reduced-density amorphous InGaZnO4 (ρ = 4.75 g cm⁻³), O atom (bonded to 2 Ga and 1 Zn; 2.82 Å from the defect) at an O vacancy holding one H (charge -1; as H on metal; the missing O was bonded to 2 In and 1 Ga; nearest metals Ga at 1.7 Å, In at 2.6 Å, Ga at 3.2 Å, Zn at 3.3 Å and In at 3.5 Å)
functional: r2SCAN meta-GGA
remark: such values missed their lab check; a learned potential made the glass; it may ionize in a larger cell; metals trap two of the electrons, and in HSE06 such forms are almost never as stable as charge +1; the sign means little, as η is near 1
oxygen-17 quadrupolar coupling C_Q: 5.13 MHz
quadrupolar asymmetry parameter ηQ: 0.94